Crystal & Symmetry & System & Theory & Remark & Result \\
\hline
Zn3Al & P4/mmm & (110) surface, 5.9 Å film & hybrid DFT (HSE06) & doubtful & density of states N(E) averaged over approximately E$_F$ ± 0.2 eV 0.405 states/eV per atom \\
MoNiB2 & - & (001) film, about 13 Å thick (on the ordered crystal's own axes), with Co for the outermost Ni & DFT (r2SCAN) & - & density of states N(E) averaged over approximately E$_F$ ± 0.2 eV 0.371 states/eV per atom; spin polarisation near the Fermi level -14.87 %; highest spin magnetic moment among all atomic sites 1.260 μ_B \\
CaSn$_2$ & - & (10$\bar{1}$0) thin film, about 12 Å thick, with Ga for the outermost Sn & TASK & doubtful & density of states N(E) averaged over approximately E$_F$ ± 0.2 eV 0.278 states/eV per atom \\
KPtF$_6$(11$\bar{2}$0) surface & R$\bar{3}$ & 11.2 Å film & DFT (r2SCAN) & - & density of states N(E) averaged over approximately E$_F$ ± 0.2 eV 1.412 states/eV per atom \\
Ti$_4$CuZn(110) surface & P4/mmm & 8.2 Å film & DFT (PBEsol) & - & density of states N(E) averaged over approximately E$_F$ ± 0.2 eV 1.546 states/eV per atom \\
Co$_6$Ga$_5$Al(010) surface & Cmmm & 12.0 Å film & N12 & - & density of states N(E) averaged over approximately E$_F$ ± 0.2 eV 0.541 states/eV per atom \\
Hf$_2$Mo$_2$C$_3$(001) surface & C2/m & 10.4 Å film & DFT (r2SCAN) & - & density of states N(E) averaged over approximately E$_F$ ± 0.2 eV 0.532 states/eV per atom \\
Y$_3$NbRu$_4$(110) surface & P4/mmm & 9.3 Å film & DFT (PBEsol) & - & density of states N(E) averaged over approximately E$_F$ ± 0.2 eV 0.922 states/eV per atom \\
MoRh$_2$(100) surface & Pnma & 4.7 Å film & DFT (PBEsol) & - & density of states N(E) averaged over approximately E$_F$ ± 0.2 eV 1.135 states/eV per atom \\
Ru$_2$Ir$_3$Co$_2$ & C2/m & - & DFT (PBEsol) & - & density of states N(E) averaged over approximately E$_F$ ± 0.2 eV 1.183 states/eV per atom; spin polarisation near the Fermi level -0.22 %; highest spin magnetic moment among all atomic sites 1.053 μ_B \\
Ba4SnP & P4/mmm & - & SCAN+rVV10 & - & density of states N(E) averaged over approximately E$_F$ ± 0.2 eV 0.592 states/eV per atom \\
Pd$_4$Au$_5$ & - & (100) thin film, about 8 Å thick ({110} on the underlying cubic axes), with Ag for the outermost Au & DFT (PBEsol) & - & density of states N(E) averaged over approximately E$_F$ ± 0.2 eV 0.883 states/eV per atom \\
Ca2AgIn & Pmma & - & MS1 & doubtful & density of states N(E) averaged over approximately E$_F$ ± 0.2 eV 0.581 states/eV per atom \\
Ti6GeSi2 & P-62m & - & rVV10 & - & density of states N(E) averaged over approximately E$_F$ ± 0.2 eV 0.631 states/eV per atom \\
Mg$_3$Y$_4$Ru$_2$(110) surface & P2/m & 10.2 Å film & DFT (r2SCAN) & - & density of states N(E) averaged over approximately E$_F$ ± 0.2 eV 0.731 states/eV per atom \\
Mg6In2N & Fm-3m & (111) surface, 20.4 Å film & HSEsol & - & density of states N(E) averaged over approximately E$_F$ ± 0.2 eV 0.355 states/eV per atom \\
Pt$_4$PdAu(110) surface & P4/mmm & 7.9 Å film & DFT (PBEsol) & - & density of states N(E) averaged over approximately E$_F$ ± 0.2 eV 1.655 states/eV per atom \\
CuNiO$_2$(100) surface & C2/m & 12.1 Å film & DFT (LDA) & - & density of states N(E) averaged over approximately E$_F$ ± 0.2 eV 0.484 states/eV per atom; spin polarisation near the Fermi level 10.76 %; highest spin magnetic moment among all atomic sites 1.080 μ_B \\
Rh$_4$PtAl$_5$(110) surface & P4/mmm & 4.2 Å film & DFT (r2SCAN) & - & density of states N(E) averaged over approximately E$_F$ ± 0.2 eV 0.493 states/eV per atom \\
Nb$_6$Cu$_7$(10$\bar{1}$1) surface & R$\bar{3}$m & 8.4 Å film & hybrid DFT (HSE06) & - & density of states N(E) averaged over approximately E$_F$ ± 0.2 eV 0.601 states/eV per atom \\
BaSr4Ca & P4/mmm & (101) surface, 13.3 Å film & DFT (r2SCAN) & - & density of states N(E) averaged over approximately E$_F$ ± 0.2 eV 1.464 states/eV per atom \\
SrAg$_2$In$_5$ & - & (010) thin film, about 12 Å thick (on the ordered crystal's own axes), with Tl for the outermost In & DFT (r2SCAN) & doubtful & density of states N(E) averaged over approximately E$_F$ ± 0.2 eV 0.453 states/eV per atom \\
Co$_5$Pt$_4$ & - & (110) thin film, about 11 Å thick ({100} on the underlying cubic axes), with Cu for the outermost Co & DFT (r2SCAN) & - & density of states N(E) averaged over approximately E$_F$ ± 0.2 eV 0.618 states/eV per atom; spin polarisation near the Fermi level -50.30 %; highest spin magnetic moment among all atomic sites 2.099 μ_B \\
Ti$_4$C$_2$SbP & P$\bar{6}$m2 & - & DFT (PBEsol) & - & density of states N(E) averaged over approximately E$_F$ ± 0.2 eV 0.487 states/eV per atom; VRH shear modulus G 98.64 GPa; VRH Young's modulus 248.1 GPa; second-order elastic constant C$_{11}$ 272.3 GPa; second-order elastic constant C$_{12}$ 124.1 GPa; second-order elastic constant C$_{13}$ 107.4 GPa \\
Co$_8$Au & I4/mmm & - & DFT (PBEsol) & - & density of states N(E) averaged over approximately E$_F$ ± 0.2 eV 1.003 states/eV per atom; spin polarisation near the Fermi level -68.30 %; VRH shear modulus G 106.6 GPa; VRH Young's modulus 276.4 GPa; second-order elastic constant C$_{11}$ 381.0 GPa; second-order elastic constant C$_{12}$ 113.4 GPa \\
Ta$_5$NbMo$_6$(001) surface & Immm & 13.5 Å film & hybrid DFT (HSE06) & - & density of states N(E) averaged over approximately E$_F$ ± 0.2 eV 0.667 states/eV per atom \\
Ca$_4$Zn$_3$Sn(10$\bar{1}$0) surface & R$\bar{3}$m & 4.5 Å film & DFT (PBEsol) & - & density of states N(E) averaged over approximately E$_F$ ± 0.2 eV 0.859 states/eV per atom \\
NbCo$_3$(0001) surface & R$\bar{3}$m & 20.5 Å film & DFT (PBEsol) & - & density of states N(E) averaged over approximately E$_F$ ± 0.2 eV 0.943 states/eV per atom; spin polarisation near the Fermi level -22.74 %; highest spin magnetic moment among all atomic sites 1.105 μ_B \\
YAlSi & - & (110) thin film, about 7 Å thick (on the ordered crystal's own axes) & hybrid DFT (HSE06) & - & density of states N(E) averaged over approximately E$_F$ ± 0.2 eV 0.354 states/eV per atom \\
VTi$_3$C$_3$N(11$\bar{2}$0) surface & R3m & 6.0 Å film & HISS & - & density of states N(E) averaged over approximately E$_F$ ± 0.2 eV 0.323 states/eV per atom \\
Ba2Pt6AlP & R-3m & - & SOGGA & - & density of states N(E) averaged over approximately E$_F$ ± 0.2 eV 0.442 states/eV per atom \\
Ru$_4$PdSi$_5$(110) surface & P4/mmm & 8.3 Å film & hybrid DFT (HSE06) & - & density of states N(E) averaged over approximately E$_F$ ± 0.2 eV 0.304 states/eV per atom \\